Simulation summary

Task: estimate the MS-B86bl result for AgCu<sub>6</sub>Ir (space group P4/mmm, #123).
Answer: DOS within ~0.2 eV of E<sub>F</sub> 0.529 states/eV per atom

Q: What does LDA give for Nb<sub>3</sub>S<sub>5</sub>Te (space group Cm, #8)?
A: The DOS within ~0.2 eV of E<sub>F</sub> is 0.979 states/eV per atom.

Q: What does MS-B86bl give for Fe<sub>2</sub>Sb<sub>2</sub>Sr (space group P-3m1, #164) (on the lattice of SrMn2Sb2) (remark: doubtful: it relaxed to a cell whose proportions differ from the given one's by over 8%)?
A: The DOS within ~0.2 eV of E<sub>F</sub> is 0.869 states/eV per atom, the electron spin polarization in an energy window around E<sub>F</sub> is -33.51 % and the maximum site-projected spin moment is 3.094 μB.

Q: What does r2SCAN give for FeMn3B2 (space group Fmm2) (+1% biaxial strain in the (001) plane)?
A: The DOS within ~0.2 eV of E<sub>F</sub> is 1.039 states/eV per atom, the ΔE vs. the undeformed cell is 2.415 meV per atom and the average in-plane stress (tensile positive) is 3.889 GPa.

Q: What does BLYP give for Zr3Ti3Ge2As (space group P-62m) (+2% biaxial strain in the (0001) plane)?
A: The DOS within ~0.2 eV of E<sub>F</sub> is 0.416 states/eV per atom.

Q: What does MS-B86bl give for HfS<sub>2</sub>SnTe<sub>2</sub> (space group P3m1, #156) (+3% uniaxial strain along [11-20])?
A: The DOS within ~0.2 eV of E<sub>F</sub> is 0.184 states/eV per atom.

Task: estimate the PBEsol result for Co<sub>3</sub>NiRh<sub>2</sub> (space group C2/m, #12) (+2% uniaxial strain along [001]).
Answer: DOS within ~0.2 eV of E<sub>F</sub> 1.363 states/eV per atom, electron spin polarization in an energy window around E<sub>F</sub> -21.33 %, maximum site-projected spin moment 1.822 μB, ΔE vs. the undeformed cell 2.903 meV per atom and applied uniaxial stress (σ > 0 for tension) 3.754 GPa

Q: What does WC give for Cu<sub>3</sub>Ru (space group Pm-3m, #221) (remark: doubtful)?
A: The DOS within ~0.2 eV of E<sub>F</sub> is 0.938 states/eV per atom and the mean magnitude of the group velocity on the Fermi surface is 2.683 10⁵ m/s.

Task: estimate the HSE06 result for Ti2AuZn (space group I4/mmm) (on the lattice of Ti2PdZn).
Answer: DOS within ~0.2 eV of E<sub>F</sub> 0.822 states/eV per atom and mean magnitude of the group velocity on the Fermi surface 4.627 10⁵ m/s

Task: estimate the LDA result for Ru2CuAl3 (space group Cmmm).
Answer: DOS within ~0.2 eV of E<sub>F</sub> 0.321 states/eV per atom

Task: estimate the r2SCAN+SOC result for C<sub>4</sub>HfNbTa<sub>2</sub> (space group Pmm2, #25).
Answer: DOS within ~0.2 eV of E<sub>F</sub> 0.309 states/eV per atom

Task: estimate the PBEsol+D3(BJ) result for Au5AgSi (space group P4/mmm) (remark: doubtful).
Answer: DOS within ~0.2 eV of E<sub>F</sub> 0.337 states/eV per atom

Q: What does r2SCAN give for HfIn<sub>5</sub> (space group Cmmm, #65)?
A: The DOS within ~0.2 eV of E<sub>F</sub> is 0.490 states/eV per atom.

Task: estimate the SCAN result for Co<sub>2</sub>FePb (space group Fm-3m, #225).
Answer: DOS within ~0.2 eV of E<sub>F</sub> 0.164 states/eV per atom, mean magnitude of the group velocity on the Fermi surface 9.761 10⁵ m/s, electron spin polarization in an energy window around E<sub>F</sub> 87.52 % and maximum site-projected spin moment 3.146 μB

Task: estimate the r2SCAN-L result for InNbTiZn (space group P4mm, #99) (on the lattice of HfTiZnIn).
Answer: DOS within ~0.2 eV of E<sub>F</sub> 0.722 states/eV per atom and mean magnitude of the group velocity on the Fermi surface 2.839 10⁵ m/s

Q: What does HSE06 give for AsGa<sub>2</sub>InN<sub>2</sub> (space group Imm2, #44) (+1.5% biaxial strain in the (001) plane)?
A: The DOS within ~0.2 eV of E<sub>F</sub> is 0.066 states/eV per atom, the ΔE vs. the undeformed cell is 3.102 meV per atom and the average in-plane stress (tensile positive) is 2.070 GPa.